Simulation summary

* Ta3CoB3 (space group Cmcm): r²SCAN modulus of rigidity 215 GPa, modulus of elasticity in tension 513 GPa
* NiIr2 (space group Immm): r²SCAN modulus of rigidity 170 GPa, modulus of elasticity in tension 435 GPa
* Pr2B4O8ICl (space group P1): r²SCAN+rVV10 modulus of rigidity 29 GPa, modulus of elasticity in tension 71 GPa
* NaCaSb (space group Pnma): r²SCAN modulus of rigidity 23 GPa, modulus of elasticity in tension 56 GPa
* KCuNiF6 (space group P4/nmm): r²SCAN+U modulus of rigidity 46 GPa, modulus of elasticity in tension 118 GPa
* TaV3Cr2B4 (space group I4/m): r²SCAN modulus of rigidity 220.4 GPa, modulus of elasticity in tension 518 GPa
* Zr2IrPd5 (space group P4/mmm): r²SCAN modulus of rigidity 95 GPa, modulus of elasticity in tension 245 GPa
* NiAs-type RhBi (space group P63/mmc): r²SCAN modulus of rigidity 47 GPa, modulus of elasticity in tension 125 GPa
* LaFeSi2 (space group Cmcm): r²SCAN modulus of rigidity 68 GPa, modulus of elasticity in tension 165 GPa
* CsBi2VO6 (space group P21/m): r²SCAN+rVV10 modulus of rigidity 12 GPa, modulus of elasticity in tension 32 GPa
* Ca8As5S (space group I-4): r²SCAN+rVV10 modulus of rigidity 28 GPa, modulus of elasticity in tension 72 GPa
* BeCO3 (space group R-3c): r²SCAN modulus of rigidity 69 GPa, modulus of elasticity in tension 182 GPa
* Li3Cu3Ni2O8 (space group R-3m): r²SCAN+U modulus of rigidity 88 GPa, modulus of elasticity in tension 221 GPa
* type-I clathrate Ba4Si23: r²SCAN modulus of rigidity 43 GPa, modulus of elasticity in tension 109 GPa
* Rh3Te8 (space group P21212): r²SCAN modulus of rigidity 35 GPa, modulus of elasticity in tension 90 GPa
* Bi12NiO20 (space group C2): r²SCAN+U modulus of rigidity 30 GPa, modulus of elasticity in tension 75 GPa
* Zn2AuInO4 (space group P63/mmc): r²SCAN modulus of rigidity 39 GPa, modulus of elasticity in tension 107 GPa
* Zn3Al2Si3P8 (space group I-43m): LAK modulus of rigidity 59 GPa, modulus of elasticity in tension 144 GPa
* NiRh2O4 (space group I41md): r²SCAN+U modulus of rigidity 51 GPa, modulus of elasticity in tension 140 GPa
* YPS4 (space group P21/c): r²SCAN+rVV10 modulus of rigidity 6 GPa, modulus of elasticity in tension 17 GPa
* K2Mn7Fe4O20(OH)2 (space group P-1): r²SCAN+U modulus of rigidity 73 GPa, modulus of elasticity in tension 186 GPa
* BeB2O4 (space group R-3): r²SCAN modulus of rigidity 172 GPa, modulus of elasticity in tension 425 GPa
* Ag22Cd14Zn8S9 (space group P-4m2): r²SCAN+rVV10 modulus of rigidity 29 GPa, modulus of elasticity in tension 79 GPa
* ThFe2SiC (space group Cmcm): r²SCAN modulus of rigidity 90 GPa, modulus of elasticity in tension 224 GPa
* Ni3GaSi2 (space group P6/mmm): r²SCAN modulus of rigidity 92 GPa, modulus of elasticity in tension 234 GPa
* ZnAlSbSe (space group R3m): r²SCAN+rVV10 modulus of rigidity 30 GPa, modulus of elasticity in tension 77 GPa
* ScPtAs (space group Pnma): r²SCAN+rVV10 modulus of rigidity 60 GPa, modulus of elasticity in tension 160 GPa
* Mn5Pd4Sn3 (space group I4/mmm): r²SCAN modulus of rigidity 26 GPa, modulus of elasticity in tension 73 GPa
* Mn3Fe13 (space group Amm2): r²SCAN modulus of rigidity 64 GPa, modulus of elasticity in tension 165 GPa
* Li3Ba3BeB23 (space group P4mm): r²SCAN modulus of rigidity 113 GPa, modulus of elasticity in tension 264 GPa
* La3Mg4Sb5O21 (space group P1): r²SCAN+U modulus of rigidity 90 GPa, modulus of elasticity in tension 226 GPa
* LiCo2MoN4 (space group I-42m): r²SCAN modulus of rigidity 52 GPa, modulus of elasticity in tension 137 GPa